Calculated properties

- OH-terminated amorphous InGaZnO₄ (6.9 OH nm⁻²), N atom (bonded to 2 C and Hf, and to Ga of the surface) of intact adsorbed Hf(NMe2)4, coverage 0.86 per nm²: PBEsol ΔSCF on r2SCAN+rVV10 geometries (remark: its lab check passed, but had no case like this; one small patch, and a learned potential made the glass; the surface is metastable, as it has a lower form) EB(N 1s) (adsorbate-free surface E_vac = 0, calibrated to one experimental line) 403.52 eV
- Sn_4 on α-cristobalite SiO₂(101) with 4.9 F/nm², lowest heaped or upright form: r2SCAN+rVV10 minimum Sn-Sn interatomic distance in the cluster 2.82 angstrom, nearest-neighbour distance to surface F 3.12 angstrom, cluster net charge from Bader analysis 0.12 e, total Hirshfeld spin moment of the cluster 0.0 Bohr magnetons, adhesion energy relative to the free cluster frozen in its supported geometry (positive = bound) 0.42 eV